Computed values

Crystal, Space group, System, Method, Remark, Result
K2ScRuO6, Fm-3m, "substitutional Ba on the K site, 1 out of 8", TPSS, -, "near-Fermi-level density of states (DOS, window half-width ≈ 0.4 eV) 0.451 states/eV per atom"
YHfNi2Al4, Amm2, "neutral Al antisite on the Hf site, 32-site supercell, all Δμ = 0 relative to the elemental phases", r²SCAN+rVV10, -, E_form 1.29 eV
Ca4MgAg5, P4/mmm, -, vdW-DF-C09, -, "near-Fermi-level density of states (DOS, window half-width ≈ 0.4 eV) 0.557 states/eV per atom"
ordered Ba0.5Sr0.5, P-3m1, "(10-10)-oriented surface, slab thickness = 7.4 Å", MS0, doubtful, "near-Fermi-level density of states (DOS, window half-width ≈ 0.2 eV) 1.946 states/eV per atom"